First-principles data

The complex formed by C substituting for N and Li substituting for Al in 2H-AlN (charge -2, spin 1/2, about C3v symmetry, nucleus: Al with 1 C at 1.89 Å and 3 N at 1.89 to 1.94 Å, 1.89 Å from the atom with the most spin, mean of 3 alike) was studied in DD-PBE0 on HSE06 geometries (remark: the isotropic part lacks core polarization), where its isotropic ²⁷Al hyperfine coupling a equals -33.1 MHz and its axial ²⁷Al hyperfine coupling b (A∥ = a + 2b) equals 1.80 MHz.
Hf on Al's site next to Mg on Al's site in alpha-Al2O3 (R-3c) (charge -1, spin 1/2, about C3 symmetry, nucleus: Al with 6 O at 1.86 to 1.99 Å, 3.73 Å from the atom with the most spin) was studied in r2SCAN on HSE06 geometries (remark: the isotropic part lacks core polarization), where its isotropic ²⁷Al hyperfine coupling a equals 4.05 MHz and its axial ²⁷Al hyperfine coupling b (A∥ = a + 2b) equals 1.17 MHz.